First-principles data

Crystal & Space group & Case & Theory & Remark & Result \\
\hline
Al3Nb & I4/mmm & Cu on Al's site, the 4d Al site, D022 structure & r²SCAN & not checked against measurements & relative formation energy of Cu (most stable site = 0) under extreme Al-rich conditions, at which a native defect forms at no energy cost 1.25 eV; relative formation energy of Cu (most stable site = 0) under extreme Nb-rich conditions, at which a native defect forms at no energy cost 0.00 eV; E_f − E_f,min for Cu sites at mid-range chemical potentials 0.00 eV \\
vanadium disilicide (VSi₂) & No. 180 & Cu_Si defect & RPBE & not checked against measurements & relative formation energy of Cu (most stable site = 0) under extreme V-rich conditions, at which a native defect forms at no energy cost 0.00 eV; relative formation energy of Cu (most stable site = 0) under extreme Si-rich conditions, at which a native defect forms at no energy cost 2.22 eV; E_f − E_f,min for Cu sites at mid-range chemical potentials 0.00 eV \\
Ni₂Al₃ & No. 164 & Cuᵢ defect & GGA-PBEsol & not checked against measurements & relative formation energy of Cu (most stable site = 0) under extreme Ni-rich conditions, at which a native defect forms at no energy cost 0.00 eV; relative formation energy of Cu (most stable site = 0) under extreme Al-rich conditions, at which a native defect forms at no energy cost 0.78 eV; E_f − E_f,min for Cu sites at mid-range chemical potentials 0.32 eV \\
titanium trialuminide (Al₃Ti) & No. 139 & Cu_Ti defect, tetragonal D0_22-ordered, space group I4/mmm (No. 139) & r²SCAN & not checked against measurements & relative formation energy of Cu (most stable site = 0) under extreme Al-rich conditions, at which a native defect forms at no energy cost 0.00 eV; relative formation energy of Cu (most stable site = 0) under extreme Ti-rich conditions, at which a native defect forms at no energy cost 1.58 eV; E_f − E_f,min for Cu sites at mid-range chemical potentials 0.25 eV \\
CoSi & P213 & Cu on Si's site & r²SCAN & not checked against measurements; its electronic state is unsure & relative formation energy of Cu (most stable site = 0) under extreme Co-rich conditions, at which a native defect forms at no energy cost 0.00 eV; relative formation energy of Cu (most stable site = 0) under extreme Si-rich conditions, at which a native defect forms at no energy cost 2.04 eV; E_f − E_f,min for Cu sites at mid-range chemical potentials 0.36 eV \\
tungsten silicide (WSi₂) & No. 139 & Cu_W defect & r²SCAN & not checked against measurements & relative formation energy of Cu (most stable site = 0) under extreme W-rich conditions, at which a native defect forms at no energy cost 5.89 eV; relative formation energy of Cu (most stable site = 0) under extreme Si-rich conditions, at which a native defect forms at no energy cost 0.00 eV; E_f − E_f,min for Cu sites at mid-range chemical potentials 1.76 eV \\